First-principles data

tetragonal AuPd6V (space group P4/mmm) was studied in DFT (r2SCAN), where its density ρ equals 12.28 g/cm3, its decomposition energy (negative if stable) equals -8 meV/atom, its cohesive energy (E_coh) equals 4.29 eV per atom and its DOS(EF) equals 0.99 per eV per atom. monoclinic AuO3Ta (space group C2/m) was studied in r2SCAN+rVV10, where its density ρ equals 9.75 g/cm3, its decomposition energy (negative if stable) equals 104 meV/atom and its cohesive energy (E_coh) equals 6.21 eV per atom. Within r2SCAN+rVV10, triclinic Bi4Mg3Sb2 (space group P-1) is found to have a density ρ of 7.23 g/cm3, a cohesive energy (E_coh) of 2.45 eV per atom and a DOS(EF) of 0.385 per eV per atom. Within DFT (r2SCAN), Ca2Ni4Ge3P (space group P4mm) is found to have a density ρ of 5.94 g/cm3, a decomposition energy (negative if stable) of 1 meV/atom, a cohesive energy (E_coh) of 4.43 eV per atom and a DOS(EF) of 0.57 per eV per atom. monoclinic Br5C2Sc4 (space group C2/m) was studied in r2SCAN+rVV10, where its density ρ equals 4.30 g/cm3, its decomposition energy (negative if stable) equals 81 meV/atom, its cohesive energy (E_coh) equals 5.10 eV per atom and its DOS(EF) equals 0.17 per eV per atom. cubic Cd31MoSe32 (space group Pm-3m) was studied in DFT (r2SCAN), where its density ρ equals 6.91 g/cm3, its decomposition energy (negative if stable) equals 108 meV/atom, its cohesive energy (E_coh) equals 2.52 eV per atom and its DOS(EF) equals 0.05 per eV per atom. CGaNb2 MAX phase was studied in DFT (PBEsol), where its density ρ equals 7.83 g/cm3 and its DOS(EF) equals 0.44 per eV per atom. When CGaNb2 (P63/mmc) is measured, the density is 7.73 g/cm³ (theoretical density from lattice parameters). cubic NScZr3 (space group Pm-3m) was studied in DFT (r2SCAN), where its density ρ equals 5.80 g/cm3, its decomposition energy (negative if stable) equals 105 meV/atom, its cohesive energy (E_coh) equals 5.95 eV per atom and its DOS(EF) equals 0.89 per eV per atom. Within r2SCAN+U, orthorhombic O3ScV (space group Ibca) is found to have a density ρ of 4.29 g/cm3 and a decomposition energy (negative if stable) of 11 meV/atom. keatite (O2Si) was studied in r2SCAN+rVV10, where its density ρ equals 2.54 g/cm3, its decomposition energy (negative if stable) equals 17 meV/atom and its cohesive energy (E_coh) equals 6.54 eV per atom. In the lab, O2Si (crystalline silica) shows a density of 2.66 g/cm³. In the lab, O2Si (phase not stated) shows a cohesive energy of 433 kcal/mol. Within DFT (r2SCAN), monoclinic N2TaTi3 (space group P21/m) is found to have a density ρ of 7.81 g/cm3, a decomposition energy (negative if stable) of 53 meV/atom, a cohesive energy (E_coh) of 6.61 eV per atom and a DOS(EF) of 0.41 per eV per atom. trigonal PbTe2 (space group P-3m1) was studied in r2SCAN+rVV10, where its density ρ equals 7.80 g/cm3, its decomposition energy (negative if stable) equals 218 meV/atom, its cohesive energy (E_coh) equals 2.79 eV per atom and its DOS(EF) equals 0.70 per eV per atom. orthorhombic IMnO2Sr (space group Cmcm) was studied in r2SCAN+U, where its density ρ equals 4.64 g/cm3 and its decomposition energy (negative if stable) equals -38 meV/atom. Within r2SCAN+rVV10, trigonal ILaPd (space group P-3m1) is found to have a density ρ of 6.36 g/cm3, a decomposition energy (negative if stable) of 19 meV/atom and a cohesive energy (E_coh) of 4.62 eV per atom. monoclinic C2NbTi (space group C2/m) was studied in DFT (r2SCAN), where its density ρ equals 6.38 g/cm3, its cohesive energy (E_coh) equals 7.43 eV per atom and its DOS(EF) equals 0.289 per eV per atom. trigonal Ba2H2S (space group P-3m1) was studied in r2SCAN+rVV10, where its density ρ equals 4.01 g/cm3, its decomposition energy (negative if stable) equals 32 meV/atom and its cohesive energy (E_coh) equals 3.78 eV per atom. Within DFT (r2SCAN), orthorhombic Ir2O6Sr (space group Pnma) is found to have a density ρ of 8.44 g/cm3, a decomposition energy (negative if stable) of 29 meV/atom, a cohesive energy (E_coh) of 5.06 eV per atom and a DOS(EF) of 0.53 per eV per atom. Within DFT (r2SCAN), orthorhombic CFe2ScSi (space group Cmcm) is found to have a density ρ of 5.27 g/cm3, a decomposition energy (negative if stable) of 7 meV/atom, a cohesive energy (E_coh) of 5.55 eV per atom and a DOS(EF) of 0.36 per eV per atom. Within DFT (r2SCAN), monoclinic C3Co2Tb4 (space group P2/m) is found to have a density ρ of 8.15 g/cm3, a decomposition energy (negative if stable) of -23 meV/atom and a DOS(EF) of 0.37 per eV per atom. Within r2SCAN+rVV10, tetragonal CuGaTe4Zn2 (space group I-42m) is found to have a density ρ of 5.85 g/cm3, a decomposition energy (negative if stable) of 5 meV/atom and a cohesive energy (E_coh) of 2.99 eV per atom. hexagonal HfNi2Sb (space group P63/mmc) was studied in DFT (r2SCAN), where its density ρ equals 11.15 g/cm3, its cohesive energy (E_coh) equals 5.09 eV per atom and its DOS(EF) equals 0.66 per eV per atom. Within r2SCAN+rVV10, monoclinic SnTe5Y5 (space group C2/m) is found to have a density ρ of 5.74 g/cm3, a decomposition energy (negative if stable) of -14 meV/atom, a cohesive energy (E_coh) of 4.99 eV per atom and a DOS(EF) of 0.22 per eV per atom. orthorhombic BiKPb (space group Imm2) was studied in r2SCAN+rVV10, where its density ρ equals 7.07 g/cm3, its decomposition energy (negative if stable) equals 6 meV/atom, its cohesive energy (E_coh) equals 2.54 eV per atom and its DOS(EF) equals 0.19 per eV per atom. Within DFT (r2SCAN), orthorhombic AsGePd4 (space group Pnma) is found to have a density ρ of 10.34 g/cm3, a decomposition energy (negative if stable) of 0 meV/atom, a cohesive energy (E_coh) of 4.32 eV per atom and a DOS(EF) of 0.33 per eV per atom.